Calculated properties

Calculations on V_C at the a-type TED in hexagonal silicon carbide [P63mc, #186] (4H polytype, Burgers vector 1/3⟨11-20⟩, line along [0001], glide plane (1-100), lowest core structure found, one defect per 10.1 Å of line) with DFT-r2SCAN (remark: this method missed its lab check in Si; may not be converged with the cell's size; a better reconstructed core would probably bind less) yield a dislocation binding energy for a Fermi level 0.69 eV above the valence band maximum, positive if attractive of 4.12 eV and a dislocation binding energy for a Fermi level 1.38 eV above the valence band maximum, positive if attractive of 5.32 eV.
Calculations on substitutional Pb on the Si site at the 30° Shockley partial dislocation in cubic silicon [Fd-3m, #227] (Burgers vector 1/6⟨112⟩, line along ⟨110⟩, glide plane (111), core structure: glide set, with its core atoms paired along the line, one defect per 15.4 Å of line) with HSE06 on r²SCAN geometries (remark: the same calculation in r2SCAN missed its lab check) yield a segregation energy to the dislocation for charge state 0, sign chosen so that positive means attraction of 0.41 eV.